Simulation summary

- Bi₂NiGaO₆ (bismuth nickel gallium oxide) (R3), (0001) surface plane, Ni-terminated, with 3 O beneath and, on the other side, Bi-terminated, with 3 O beneath: r²SCAN mean E_surf 0.72 J m-2, mean direction-averaged surface stress (tensile positive) 1.3 N/m
- Mg₂FeIr₅B₂ (magnesium iron iridium boride) (P4/mbm), (1 0 0) surface plane, B-terminated, with Ir beneath and, on the other side, Mg-terminated, with Ir beneath: r²SCAN mean E_surf 2.38 J m-2, mean direction-averaged surface stress (tensile positive) 1.4 N/m
- BaMo2(PO4)3 (R-3c), (10-11) surface, ending in O over 2 O and, on the other side, ending in Mo over O: r²SCAN mean E_surf 1.14 J m-2, mean direction-averaged surface stress (tensile positive) -0.4 N/m
- intermetallic Mn₂CoGa (0 0 1) surface (Imm2), Ga-terminated, with Mn beneath and, on the other side, MnCo-terminated, with Mn beneath: r²SCAN mean E_surf 1.84 J m-2, mean direction-averaged surface stress (tensile positive) 1.6 N/m
- LaPd5 (P6/mmm), (10-10) surface, ending in Pd over 2 Pd and, on the other side, ending in LaPd over Pd: r²SCAN mean E_surf 1.46 J m-2, mean direction-averaged surface stress (tensile positive) 0.7 N/m
- intermetallic CuAgGa₄ (1 0 0) surface (P4/mmm), CuGa₂-terminated, with AgGa₂ beneath and, on the other side, AgGa₂-terminated, with CuGa₂ beneath: r²SCAN mean E_surf 0.92 J m-2, mean direction-averaged surface stress (tensile positive) 1.1 N/m
- intermetallic LaMg₃ (1 0 0) surface (Fm3̄m), LaMg-terminated, with 2 Mg beneath and, on the other side, terminated by 2 Mg, with LaMg beneath: r²SCAN mean E_surf 0.92 J m-2, mean direction-averaged surface stress (tensile positive) 1.3 N/m
- Na₃NbS₄ (sodium niobium sulfide) (Fdd2), (0 1 0) surface plane, S-terminated, with NaS₃ beneath and, on the other side, S-terminated, with S, S and Na beneath: r²SCAN mean E_surf 0.28 J m-2, occupied surface-state energy referenced to the valence band top 0.28 eV, mean direction-averaged surface stress (tensile positive) 0.3 N/m
- intermetallic Ti₂MoSn (1 0 0) surface (P4/mmm), MoSn-terminated, with 2 Ti beneath and, on the other side, terminated by 2 Ti, with MoSn beneath: r²SCAN mean E_surf 2.25 J m-2, mean direction-averaged surface stress (tensile positive) 1.6 N/m
- Be₂Ge₂As₃P (1 1 1̄) surface (C2), P-terminated, with BeGe beneath and, on the other side, BeAs-terminated, with GeAs beneath: r²SCAN mean E_surf 0.98 J m-2, bulk CBM minus lowest unoccupied surface-state energy 0.51 eV, mean direction-averaged surface stress (tensile positive) 0.6 N/m
- ZrAuZnSn (Pmmm), (010) surface, ending in ZrZn over AuSn and, on the other side, ending in AuSn over ZrZn: r²SCAN mean E_surf 1.41 J m-2, mean direction-averaged surface stress (tensile positive) 1.5 N/m
- intermetallic Y₃MgZn₄ (0001) surface (R3̄m), terminated by a half-occupied layer of Zn, with Y beneath: r²SCAN mean E_surf 1.19 J m-2, mean direction-averaged surface stress (tensile positive) 1.7 N/m
- 4H-stannic sulfide (0001) surface (P6₃mc), S-terminated, with Sn beneath: r2SCAN+rVV10 mean E_surf 0.14 J m-2, E_cleav 17.4 meV/Å², mean direction-averaged surface stress (tensile positive) 0.1 N/m
- HfTi₅C₅ (hafnium titanium carbide) (C2/m), (2 0 1̄) surface plane, Ti-terminated, with HfC₃ beneath and, on the other side, Ti₃C₂-terminated, with Ti beneath: r²SCAN mean E_surf 2.01 J m-2, mean direction-averaged surface stress (tensile positive) 3.1 N/m
- Ti₃GaC₂ MAX phase (0001) surface, Ti-terminated, with C beneath and, on the other side, Ga-terminated, with Ti beneath: r²SCAN mean E_surf 2.24 J m-2, mean direction-averaged surface stress (tensile positive) 1.2 N/m
- V₂O₃ (divanadium trioxide) (Iba2), (0 1 1) surface plane, O-terminated, with VO, O and 2 V beneath and, on the other side, VO₂-terminated, with V₂O₂ beneath: r2SCAN+U mean E_surf 1.43 J m-2, occupied surface-state energy referenced to the valence band top 0.27 eV, mean direction-averaged surface stress (tensile positive) 1.0 N/m